Calculated properties

When the B-O pair (B_C–Oᵢ) in 4H-SiC (4H polytype, charge 0, spin 1/2, on the hexagonal site of C, about Cs symmetry, nucleus: B with 1 O at 1.40 Å and 3 Si at 1.89 to 2.09 Å, part of the defect and with the most spin) is calculated with HSE06 hybrid DFT (remark: this charge is never the stable one), the C_Q(¹¹B) is -2.53 MHz, the EFG asymmetry parameter η is 0.68, the N↑ − N↓ in the atom's Voronoi cell is 0.432 electrons, the atomic s spin population ρ_s (PAW sphere) is 0.015 electrons and the net p-electron spin within the atom's projector augmented-wave sphere is 0.225 electrons.

When a free pair of neutral sulfur and chlorine atoms (lowest state found, impact parameter b = 0, vs. E_cm) is calculated with scalar-relativistic MP2 (remark: not checked against measurements), the distance of closest approach at 1000 eV is 0.434 angstrom and the distance of closest approach at 3000 eV is 0.2704 angstrom.

When the gas-phase dissociative ionization e⁻ + Al(iPr)Cl → Al(iPr)⁺ + Cl + 2 e⁻ is calculated with PBE0-D3(BJ)//ωB97X-D3(BJ) (remark: not checked against measurements), the thermochemical reaction threshold ΔE(0 K) is 10.86 eV.

We ran PBE0-D3(BJ)//ωB97X-D3(BJ) on the gas-phase dissociative ionization e⁻ + AlCl2(OiPr) → AlCl2 + OiPr⁺ (rearranged) + 2 e⁻ (remark: not checked against measurements) and found that its thermochemical reaction threshold ΔE(0 K) is 10.28 eV.

When the reaction N2* → 2 N* on Ru/Si-terminated CsCl-type RuSi(110) is calculated with r2SCAN+rVV10//rev-vdW-DF2 (remark: not checked against measurements), the reaction energy relative to isolated adsorbed species, without coadsorbate interactions is 0.26 eV.

When the reaction Mg-O-H* + Hf(NMe2)4 → Mg-O-Hf(NMe2)3* + HNMe2 (next cycle's ligand exchange; following O-H* + MgCp2 → O-Mg(C5H5)* + CpH and then O-Mg(C5H5)* + H2O → O-Mg(OH)* + CpH; the grafted Mg is bonded to two O and one OH of the surface) on α-cristobalite SiO2(101) with 4.9 single silanols per nm² (1.63 nm² cell) is calculated with transition-state theory on r2SCAN+rVV10 (remark: this method missed its lab check on barriers; a barrierless path may exist; a lower path may exist; other bonds change too; the products lie above the transition state; the reference surface relaxed to a lower form), the log10 k (s⁻¹) for barrier crossing from the adsorbed state, 100 °C is 3.8, the log10 k (s⁻¹) for barrier crossing from the adsorbed state, 200 °C is 5.7, the log10 k (s⁻¹) for barrier crossing from the adsorbed state, 300 °C is 6.9 and the log10 k (s⁻¹) for barrier crossing from the adsorbed state, 400 °C is 7.7.

When a gain peak (mostly the Si-H stretch of SiH bonded to Si) in the infrared difference spectrum (after less before, reacting groups only, field normal to the surface, 20 cm-1 line width) of the step Si2H5* → SiH* + SiH4(g) (at two bonded surface atoms (Si-Si2H5 and Si-H)) on otherwise hydrogen-covered silicon (110) face (1.3 nm² surface cell) is calculated with r2SCAN+rVV10 (remark: not checked against measurements; this method's intensities are noisy on Si and Ge, and weak ones by twofold or more; the product may have lower forms), the height-matched single-line IR intensity gained per simulation cell is 3.2 km/mol.

We ran TASK on r2SCAN geometries on 3C-SiC (F-43m) with Te on 6.25% of the Si sites (3.0×10²¹ cm⁻³) (periodic array of neutral dopants, at the undoped r2SCAN lattice, no spin-orbit coupling) (remark: not checked against measurements) and found that its rigid-band Fermi level above the CBM of the pristine host at the same electron density is 1.512 eV and its Fermi-level DOS of the undoped crystal in the rigid-band approximation (RBA) at the same electron density n is 7.5e+21 per eV per cm³.

We ran rev-vdW-DF2 on SiBr₄ on unpassivated, bare Mo(110) (coverage 0.89 per nm², reacted: split into SiBr (on Mo) and 3 × Br (on Mo), 3 Br-Si bonds opened) (remark: the same calculation in r2SCAN+rVV10 missed its lab check) and found that its reactive chemisorption energy, gas-phase reference (negative = exothermic) is -6.72 eV.

We ran PBEsol ΔSCF on r2SCAN geometries on the vacancy-H pair (V_Mg–Hᵢ) in rock-salt MgO (charge -1, atom: O with 5 Mg at 1.99 to 2.05 Å, 2.2 Å from the defect) (remark: such values missed their lab check) and found that its O 1s core-level binding energy shift from the defect-free crystal is -1.10 eV.

We ran r2SCAN+rVV10 on H₂ adsorbate on an unpassivated Si₀.₅Ge₀.₅(100) substrate, p(2×2) buckled-dimer reconstruction (undissociated, 0.82 molecules/nm²) (remark: one random arrangement of the alloy) and found that its E_def,surf is 0.00 eV, its energy cost of distorting the adsorbate from its free geometry to its adsorbed geometry is 0.00 eV, its interaction energy of the deformed adsorbate and surface is -0.06 eV, its nonlocal correlation contribution to the adsorption energy (dispersion) is -0.04 eV, its ΔE_ZPE on adsorption is 0.04 eV and its highest-frequency harmonic mode of the adsorbate is 4358 cm^-1.

We ran LAK on r2SCAN geometries on an O atom (bonded to 1 In, 1 Ga and 2 Zn at 1.89 to 2.30 Å) in InGaZnO₄ with an amorphous structure (melt-quench model no. 3, without defects) (remark: such values missed their lab check; a learned potential made the glass) and found that its ¹⁷O NMR quadrupolar coupling parameter C_Q is 2.72 MHz.

When gaseous ScH3 (name: scandium trihydride) is calculated with ωB97X-D3(BJ), the Hirshfeld atomic charge of Sc is 0.71 e and the net charge on each H atom from Hirshfeld population analysis is -0.24 e.

When the gas-phase dissociation Se(iPr)Cl → Se(iPr) + Cl is calculated with B2GP-PLYP-D3(BJ)//ωB97X-D3(BJ) (remark: not checked against measurements), the bond dissociation energy (BDE) at 0 K is 2.64 eV.

When CoCp2 adsorbed on amorphous HfO2 with 6.7 OH per nm² (undissociated, 0.84 molecules/nm²) is calculated with r2SCAN+rVV10 (remark: one small patch, and a learned potential made the glass), the nearest nonbonded approach of adsorbate H to surface Hf is 3.14 angstrom, the maximum change in Co–C bond length upon adsorption is 0.066 angstrom and the largest C-C bond length change upon adsorption is 0.034 angstrom.

When a free-standing (100) film of 2 cation layers cut from body-centred tetragonal (P42/mnm) GaN (Miller indices referred to a 5.5 × 5.5 × 3.2 Å cell, clean surface) is calculated with r2SCAN+rVV10 (remark: not checked against measurements), the σ_surf along the 3.19 Å cell vector (tension-positive convention) is -2.00 N/m, the surface stress perpendicular to the 3.19 Å cell edge (tensile positive) is -2.22 N/m and the surface shear stress magnitude along the 3.19 Å cell vector is 0.00 N/m.

We ran ωB97M-V//ωB97X-D3(BJ) on gaseous SiMe2(NCO) (name: (isocyanato)dimethylsilicon) and found that its ΔE_relax (cation, neutral geometry → cation geometry) is -1.18 eV and its anion relaxation energy (E_relaxed − E_neutral geometry) is -0.70 eV.

When polar orthorhombic (Pca21) ZrO2 with Si on 6.25% of the cation sites (clamped to the polar phase's (111) plane at 0% biaxial strain, in its own lowest orientation, one quasi-random Zr30Si2O64 cell) is calculated with r2SCAN meta-GGA (remark: not checked against measurements), the min(a_pc, b_pc, c_pc) is 5.064 angstrom, the middle pseudocubic lattice parameter is 5.070 angstrom and the largest pseudocubic lattice parameter is 5.310 angstrom.

When the V_Sc–O complex in Al₃Sc [Pm3̄m, cubic] is calculated with r2SCAN meta-GGA (remark: not checked against measurements), the log₁₀(N_vac/N_host) for a trapped O fraction of 0.5 at T = 100 °C is -4.1, the log₁₀(N_vac/N_host) for a trapped O fraction of 0.5 at T = 400 °C is -2.6 and the log₁₀(N_vac/N_host) for a trapped O fraction of 0.5 at T = 800 °C is -1.9.

We ran PBE0-D3(BJ) on the gas-phase reaction BHI2 → BHI + I (remark: not checked against measurements) and found that its enthalpy of bond dissociation at 298 K is 340.0 kJ mol⁻¹ and its entropy change of the reaction at 298 K and 1 bar is 133 J/(mol K).

We ran DFT (PBEsol) on a single W adatom on Ru(0001) with Sn in a quarter of its top layer (remark: not checked against measurements; the added element's arrangement is assumed) and found that its E_d (hopping, easiest direction) is 1.947 eV and its E_exch, barrier for swapping with a top-layer atom is 2.089 eV.

When Re at the Cu position (Re_Cu) in C16 CuAl₂ is calculated with r2SCAN meta-GGA (remark: not checked against measurements), the relaxation volume is 7.1 Å3, the slope of the defect formation energy versus biaxial strain in the (001) plane (tensile positive) is -83 meV/% and the dE_f/dε (uniaxial stress ∥ [100], tensile ε > 0) is -26 meV/%.

We ran transition-state theory on r2SCAN+rVV10 on the reaction aniline → C6H6N* + H* (by C-H scission, on the surface's metal atoms) on bare tetragonal W2N(001), of the β-Mo2N type (1.46 nm² cell, gas at 10 Pa) (remark: this method missed its lab check on sticking probabilities; assumes that the H is carried off; the slab has a lower form) and found that its log10 of the net rate per site in s⁻¹ at 150 °C, ignoring competing reactions is 4.4, its log10 of the net rate per site in s⁻¹ at 250 °C, ignoring competing reactions is 4.4, its log10 of the net rate per site in s⁻¹ at 350 °C, ignoring competing reactions is 4.3 and its log10 of the net rate per site in s⁻¹ at 450 °C, ignoring competing reactions is 4.3.

When fluorine substituting for oxygen in amorphous indium gallium zinc oxide (In:Ga:Zn = 5:1:6) (replacing O that was bonded to In at 1.99, 2.19, 2.20 and 2.24 Å, Fermi energy at the conduction band edge, with respect to ½F₂ and ½O₂) is calculated with HSE06 (relaxed in HSE06) (remark: a learned potential made the glass; not checked against measurements; one site in one model), the energy of formation for charge state +1 is -0.72 eV and the energy of formation for charge state -1 is 0.23 eV.